intermetallic Hf$_3$Mo$_3$Sn$_2$ (space group R32), (11$\bar{2}$0)-plane biaxial strain: +2.4% | r²SCAN | average DOS within approximately ±0.2 eV of the Fermi level: 0.912 states/eV per atom | energy relative to the unstrained structure: 12.80 meV atom⁻¹ | avg. in-plane stress (+ = tension): 4.393 GPa
TiGe (space group P63/mmc), started as P63/mmc | r²SCAN | average DOS within approximately ±0.2 eV of the Fermi level: 0.252 states/eV per atom | average v$_F$: 3.540 10⁵ m/s
intermetallic PtNi$_3$Cu$_2$Al$_4$ (space group P3m1) | PW91 | average DOS within approximately ±0.2 eV of the Fermi level: 0.510 states/eV per atom
ruthenium nickel silicide RuNiSi$_4$ (space group R$\bar{3}$m) | WC | average DOS within approximately ±0.2 eV of the Fermi level: 0.351 states/eV per atom
OsBC (space group P$\bar{6}$m2), at the lattice parameters of MnBC | LAK | average DOS within approximately ±0.2 eV of the Fermi level: 0.643 states/eV per atom | average v$_F$: 4.827 10⁵ m/s
titanium tantalum oxide TiTaO$_4$ (space group I$\bar{4}$m2) | r²SCAN | average DOS within approximately ±0.2 eV of the Fermi level: 0.406 states/eV per atom | spin polarization near the Fermi level: 83.72 % | largest atomic spin magnetic moment: 0.540 μB
titanium monosilicide (space group Cmmm), uniaxial strain ∥ [001]: +1.6% | PBE | average DOS within approximately ±0.2 eV of the Fermi level: 0.587 states/eV per atom | energy relative to the unstrained structure: 1.894 meV atom⁻¹ | uniaxial stress (tension positive): 2.509 GPa
intermetallic WAl$_2$ (space group Fm$\bar{3}$m), at the lattice parameters of TaAl$_2$ | PBE (remark: doubtful) | average DOS within approximately ±0.2 eV of the Fermi level: 1.225 states/eV per atom
VWSeTe$_3$ (space group P3m1) | vdW-DF-cx | average DOS within approximately ±0.2 eV of the Fermi level: 0.292 states/eV per atom | spin polarization near the Fermi level: -46.29 % | largest atomic spin magnetic moment: 0.971 μB
ruthenium palladium nickel silicide RuPd$_2$Ni$_3$Si$_3$ (space group Amm2), +3% (001) biaxial strain, out-of-plane dimension fixed | PBEsol | average DOS within approximately ±0.2 eV of the Fermi level: 0.532 states/eV per atom | energy relative to the unstrained structure: 30.67 meV atom⁻¹ | avg. in-plane stress (+ = tension): 12.62 GPa
intermetallic Co$_2$CuIn (space group P3m1) | RPBE | average DOS within approximately ±0.2 eV of the Fermi level: 0.806 states/eV per atom | largest atomic spin magnetic moment: 1.855 μB
titanium cadmium tin carbide Ti$_4$CdSnC$_2$ (space group P$\bar{6}$m2), (0001)-plane biaxial strain: +1.2% | PBE | average DOS within approximately ±0.2 eV of the Fermi level: 0.403 states/eV per atom